First-principles data

A surface Cu atom (bonded to H and 9 Cu, and to Ge of the adsorbate; 0.1 Å above the adsorbate-free surface's top heavy atom) beside reacted GeH4 (split into GeH3 (on Cu) and H (on Cu)) on clean Cu(111) (adsorption density 1.14 nm⁻²) was studied in RPBE ΔSCF on r²SCAN+rVV10 geometries (remark: its lab check passed, but had no case like this; other products may be lower), where its Cu 2p3/2 binding energy (referenced to the Fermi level, calibrated to one measured line) equals 932.89 eV and its Cu 2p3/2 BE shift from the substrate signal equals 0.08 eV.